formula	symmetry	case	functional	remark	γ_surf [J m-2]
Tm3CrO6	R-3, #148	(21-31)-oriented surface	r2SCAN meta-GGA	may be polar	1.55